First-principles data

| Compound | Case | Theory | Remark | Result |
|---|---|---|---|---|
| Ge(100)-(2×1), with one SH and one H on each dimer, and every SH on the same side of the row | surface S atom (bonded to Ge, and to Ti of the adsorbate; 0.2 Å below the adsorbate-free surface's top heavy atom) beside the adsorbed product of the step S-H* + TiCl4 → S-TiCl3* + HCl, coverage 0.78 per nm² | HSE06 ΔSCF on r2SCAN+rVV10 geometries | its lab check passed, but had no case like this; the product may have lower forms | binding energy E$_{b}$ of the sulfur 2p3/2 level with respect to the vacuum level of the surface without adsorbates (calibrated to one measured line) 166.85 eV |
| bare zinc-blende ZnS(110) | surface S atom (bonded to Zn, and to Si of the adsorbate; 1.8 Å above the adsorbate-free surface's top heavy atom) beside reacted SiCl4 (split into Cl3Si (on S and Zn) and Cl (on Zn)), surface concentration Γ = 0.82 nm⁻² | HSE06 ΔSCF on r2SCAN+rVV10 geometries | its lab check passed, but had no case like this; other products may be lower | binding energy E$_{b}$ of the sulfur 2p3/2 level with respect to the vacuum level of the surface without adsorbates (calibrated to one measured line) 166.88 eV; binding energy offset of the sulfur 2p3/2 photoemission peak from the substrate's own peak -0.17 eV |
| Si(100)-(2×1), with one F on each dimer atom | S atom (in F4S, which has no bond to the surface; bonded to 4 F) of reacted SF6 (split into F4S (with no bond to the surface) and 2 × F (on Si)), coverage 0.85 per nm² | PBEsol ΔSCF on r2SCAN+rVV10 geometries | its lab check passed, but had no case like this; other products may be lower; less sure, as electrons probably drifted into a level that the hole pulls down; a charge-transfer final state, so the main line may lie higher | binding energy E$_{b}$ of the sulfur 2p3/2 level with respect to the vacuum level of the surface without adsorbates (calibrated to one measured line) 175.16 eV |
| bare Mo(110) slab | S atom (bonded to 4 Mo of the surface) of reacted SF4 (split into S (on Mo) and 4 × F (on Mo)), surface concentration Γ = 0.89 nm⁻² | RPBE ΔSCF on r2SCAN+rVV10 geometries | its lab check passed, but had no case like this; other products may be lower | S 2p3/2 core-level binding energy relative to E$_{F}$ (calibrated against one experimental peak) 161.68 eV |
| NH$_{2}$- and NH-covered beta-phase Si$_{3}$N$_{4}$(10$\bar{1}$0) (4.5 and 4.5 per nm², respectively) | S atom (in SH; bonded to H, and to Si of the surface; donating an H bond to N) of the adsorbed product of the step NH2* + H2S → SH* + NH3, surface concentration Γ = 0.76 nm⁻² | PBEsol ΔSCF on r2SCAN+rVV10 geometries | its lab check passed, but had no case like this; the product may have lower forms | binding energy E$_{b}$ of the sulfur 2p3/2 level with respect to the vacuum level of the surface without adsorbates (calibrated to one measured line) 166.08 eV |
| bare Ti(0001) slab | S atom (in C2H5S; bonded to C, and to 4 Ti of the surface) of reacted EtSH (split into C2H5S (on Ti) and H (on Ti)), surface concentration Γ = 0.84 nm⁻² | RPBE ΔSCF on r2SCAN+rVV10 geometries | its lab check passed, but had no case like this; other products may be lower | S 2p3/2 core-level binding energy relative to E$_{F}$ (calibrated against one experimental peak) 162.73 eV |
| clean α-Al$_{2}$O$_{3}$(0001) | S atom (bonded to C, and to Al of the surface) of intact adsorbed COS, surface concentration Γ = 0.73 nm⁻² | HSE06 ΔSCF on r2SCAN+rVV10 geometries | its lab check passed, but had no case like this | binding energy E$_{b}$ of the sulfur 2p3/2 level with respect to the vacuum level of the surface without adsorbates (calibrated to one measured line) 168.15 eV |
| hydroxylated monoclinic ZrO2(-111), with 4.5 bridging OH per nm² | S atom (bonded to H and C, and to Zr of the surface) of intact adsorbed PhSH, coverage 0.75 per nm² | PBEsol ΔSCF on r2SCAN+rVV10 geometries | its lab check passed, but had no case like this; at best metastable, as a reacted form is lower | binding energy E$_{b}$ of the sulfur 2p3/2 level with respect to the vacuum level of the surface without adsorbates (calibrated to one measured line) 168.79 eV |